Task: estimate the PBEsol result for the (100) surface of Mg2Hg [Pnma] (6.1 Å film).
Answer: surface energy 0.72 J m-2

Task: estimate the r2SCAN result for the B2 AlRu(110) surface (6.3 Å thick film) (remark: doubtful: it includes the strain energy of another functional's geometry).
Answer: surface energy 2.39 J m-2

Q: What does PET-OMAD-S (machine-learned potential) give for the Hf₅C₂N₃(100) surface [R-3m] (5.6 Å thick film)?
A: The surface energy is 3.66 J m-2.

Task: estimate the PET-MAD-S 1.6 (machine-learned potential) result for the WC-type NbN(11-20) surface (7.3 Å thick film).
Answer: surface energy 3.32 J m-2

Q: What does r2SCAN+SOC give for the (100) surface of Ag2CuSn [P21/m] (4.9 Å film) (remark: doubtful: it includes the strain energy of another functional's geometry)?
A: The surface energy is 0.66 J m-2.

Task: estimate the MACE-MPA-0 (machine-learned potential) result for the Zr₂Hf₂CN₃(11-20) surface [P-3m1] (7.9 Å thick film).
Answer: surface energy 2.45 J m-2

Task: estimate the AM05 result for the WTa₂Si₆(001) surface [C222] (6.5 Å thick film) (remark: doubtful: it includes the strain energy of another functional's geometry).
Answer: surface energy 2.62 J m-2

Q: What does CHGNet 0.3.0 (machine-learned potential) give for the NaC(110) surface [I4₁/acd] (9.5 Å thick film)?
A: The surface energy is 0.33 J m-2.

Task: estimate the PBEsol result for the NiCo₂Si₆(10-10) surface [P-3m1] (6.5 Å thick film).
Answer: surface energy 2.12 J m-2

Task: estimate the r2SCAN+D3(BJ) result for the (100) surface of Sc2S2Se [I-4m2] (5.7 Å film) (remark: doubtful: it includes the strain energy of another functional's geometry).
Answer: surface energy 0.76 J m-2

Q: What does SevenNet-l3i5 (machine-learned potential) give for the β-Ga₂O₃(100) surface [C2/m] (6.0 Å thick film)?
A: The surface energy is 0.40 J m-2.

Q: What does PBE give for the TiAs(11-20) surface [P6₃/mmc] (3.6 Å thick film)?
A: The surface energy is 0.91 J m-2.

Task: estimate the PBE result for the SnHgNP(11-20) surface [P3m1] (7.9 Å thick film).
Answer: surface energy 0.39 J m-2

Task: estimate the LDA result for the (110) surface of LaNiSi [I41md] (7.3 Å film).
Answer: surface energy 1.38 J m-2

Task: estimate the PET-OMat-S (machine-learned potential) result for the (100) surface of Ga2BAs3 [Imm2] (3.8 Å film).
Answer: surface energy 0.45 J m-2

Q: What does r2SCAN give for the NiPtRu₂(010) surface [Cm] (4.0 Å thick film) (remark: doubtful: it includes the strain energy of another functional's geometry)?
A: The surface energy is 2.62 J m-2.